{"compound": "(101) surface of α-cristobalite SiO2 with 4.9 Q³ silanols/nm²", "system": "band of the O-H stretch of hydrogen-bonded OH bonded to Hf and Si (one mode per cell) at the reacting site before the step O-HfCl3* + H2S → O-HfCl2(SH)* + HCl (earlier: HfCl4 binds at O-H and loses Cl as HCl), cell area 1.6 nm²", "method": "rev-vdW-DF2", "average interatomic distance in the bonds that stretch [angstrom]": 0.990}